Within HSEsol, FrTlLu2Se4 (francium thallium lutetium selenide) (P2/m) is found to have a calculated E_g (direct) of 2.41 eV, a D_calc of 7.75 g cm⁻³ and an energy above the lowest-energy combination of other phases of 19 meV atom⁻¹.

Within HSE06, Ba3Tl2O5Br2 (I4/mmm) is found to have a calculated E_g (direct) of 1.60 eV.

Ag5Au3Hg4P8 (silver gold mercury phosphide) (P2/m) was studied in HSE06, where its calculated E_g (direct) equals 0.58 eV.

Within HSE06, CsLiSnSe2 (cesium lithium tin selenide) (Pnma) is found to have a calculated E_g (direct) of 1.12 eV.